DFT results

a-SiO2 with an OH site density of 4.1 sites/nm², bis(cyclopentadienyl)dimethylhafnium adsorbed on a full inhibitor layer of trimethoxy(propyl)silane (bound by Si(nPr)(OMe)3 + H* → SiC5H13O2* + CH4O; 2.8 per nm²), surface cell area 1.45 nm² / optB88-vdW//r²SCAN+rVV10 (remark: not checked against measurements; one patch of a glass that a learned potential made; the slab has a lower form) / molecular adsorption energy (negative if bound) -0.83 eV
clean Ru(0001) surface, (cyclopentadienyl)trimethoxohafnium adsorbed, surface cell area 1.01 nm² / optB88-vdW//r²SCAN+rVV10 (remark: not checked against measurements) / molecular adsorption energy (negative if bound) -2.47 eV
bare TiN(100), MoO2Cl2 adsorbed on a full inhibitor layer of 1,3-dimethylimidazol-2-ylidene (bound by IMe → C5H7N2* + ½ H2; 3.4 per nm²), less one molecule per cell,, 1.78 nm² cell / r²SCAN+rVV10 (remark: not checked against measurements; its electronic state is in doubt) / molecular adsorption energy (negative if bound) -4.77 eV
a-Al2O3 with an OH site density of 7.2 sites/nm², tetrakis(dimethylamido)molybdenum adsorbed on a full inhibitor layer of acetylacetone (enol) (bound by Hacac + OH* → C5H7O2* + H2O; 3.6 per nm²), surface cell area 1.11 nm² / rev-vdW-DF2//r²SCAN+rVV10 (remark: not checked against measurements; one patch of a glass that a learned potential made; the slab has a lower form) / molecular adsorption energy (negative if bound) -0.58 eV
bare Mo(110), MoCl5 adsorbed on a full inhibitor layer of p-toluidine (bound by toluidine → C7H8N* + ½ H2; 2.0 per nm²), less one molecule per cell,, 1.54 nm² cell / r²SCAN+rVV10 (remark: not checked against measurements) / molecular adsorption energy (negative if bound) -5.73 eV
amorphous Si3N4 surface with 4.3 NH2 nm⁻² and 4.3 NH nm⁻², tricarbonyl(trimethylenemethane)ruthenium adsorbed on a full inhibitor layer of trichloro(propyl)silane (bound by Si(nPr)Cl3 + H* → SiC3H7Cl2* + HCl; 2.6 per nm²), less one molecule per cell,, surface cell area 1.16 nm² / HSE06-D3(BJ)//r²SCAN+rVV10 (remark: not checked against measurements; one patch of a glass that a learned potential made; the slab has a lower form) / molecular adsorption energy (negative if bound) -0.54 eV
clean W(110) surface, dichlorobis(cyclopentadienyl)hafnium adsorbed on a full inhibitor layer of acetylacetone (enol) (bound by Hacac → C5H7O2* + ½ H2; 2.7 per nm²), less one molecule per cell,, surface cell area 1.48 nm² / optB88-vdW//r²SCAN+rVV10 (remark: not checked against measurements) / molecular adsorption energy (negative if bound) -1.64 eV
amorphous Ta2O5 with 4.7 OH per nm², bis(ethylcyclopentadienyl)ruthenium adsorbed on a full inhibitor layer of butanethiol (bound by BuSH + OH* → C4H9S* + H2O; 3.1 per nm²), less one molecule per cell,, 1.27 nm² cell / HSE06-D3(BJ)//r²SCAN+rVV10 (remark: not checked against measurements; one patch of a glass that a learned potential made; the slab has a lower form) / molecular adsorption energy (negative if bound) -1.57 eV
wz-CoO(0001) with 5.7 bridging OH nm⁻², as a model of the native oxide on cobalt, MoCl5 adsorbed on a full inhibitor layer of acetylacetone (enol) (bound by Hacac + OH* → C5H7O2* + H2O; 2.8 per nm²), less one molecule per cell,, surface cell area 1.40 nm² / rev-vdW-DF2//r²SCAN+rVV10 (remark: not checked against measurements; a surface atom is drawn up, over an unknown barrier; includes a rearrangement of the surface; its electronic state is in doubt; this method nearly closes the oxide's gap) / molecular adsorption energy (negative if bound) -4.06 eV
amorphous TiO2 with 4.1 OH per nm², tetrakis(dimethylamido)hafnium adsorbed on a full inhibitor layer of pyridine (bound by pyridine + H* → C5H6N*; 1.4 per nm²), 1.46 nm² cell / HSE06-D3(BJ)//r²SCAN+rVV10 (remark: not checked against measurements; one patch of a glass that a learned potential made; the reference layer relaxed to a lower form) / molecular adsorption energy (negative if bound) -1.84 eV
Si(100)-2×1:H, with a single H on every dimer atom, trimethoxy(propyl)silane adsorbed, surface cell area 1.18 nm² / HSE06-D3(BJ)//r²SCAN+rVV10 (remark: not checked against measurements) / molecular adsorption energy (negative if bound) -0.63 eV
4H-SiC(0001), with one H on each top Si atom, RuO4 adsorbed, 0.98 nm² cell / rev-vdW-DF2//r²SCAN+rVV10 (remark: not checked against measurements; on the hexagonally stacked one of this polytype's two terraces) / molecular adsorption energy (negative if bound) -0.24 eV
clean Cu(111) surface, NH3 adsorbed on a full inhibitor layer of acetic acid (bound by AcOH → C2H3O2* + ½ H2; 6.7 per nm²), surface cell area 1.48 nm² / RPBE//r²SCAN+rVV10 (remark: r2SCAN+rVV10 missed its lab check on layers' densities and losses; includes a rearrangement of the surface) / molecular adsorption energy (negative if bound) 0.83 eV
a-HfO2 with an OH site density of 6.7 sites/nm², tetrakis(dimethylamido)hafnium adsorbed on a full inhibitor layer of benzenethiol (bound by PhSH + OH* → C6H5S* + H2O; 4.2 per nm²), less one molecule per cell,, surface cell area 1.19 nm² / optB88-vdW//r²SCAN+rVV10 (remark: not checked against measurements; one patch of a glass that a learned potential made) / molecular adsorption energy (negative if bound) -1.16 eV